Calculated properties

Crystal	System	Theory	Remark	Shortest distance from the molecule's C to an inhibitor's O [Å]	Height of the precursor's Mo above the undisturbed layer's top heavy atom [Å]	Net Bader charge of the adsorbed molecule [e]
non-crystalline SiO2 with 4.1 surface OH groups per square nanometer	Mo(CO)6 adsorbed on a full inhibitor layer of butylphosphonic acid (bound by BuPO3H2 + OH* → PC4H10O3* + H2O; 3.4 per nm²), less one molecule per cell,, simulation cell cross-section 1.45 nm²	r2SCAN+rVV10	one patch of a glass that a learned potential made; the slab has a lower form	2.92	-1.7	-0.02